Calculated properties

Cu6 Zn1(100) surface (space group No. 12), film thickness 5.1 Å | PBEsol | work function: 4.71 eV
Al2 As5 Ga1 In2(112̄0) surface (space group No. 160), film thickness 8.3 Å | MACE-MPA-0 (machine-learned potential) | surface energy: 0.50 J/m²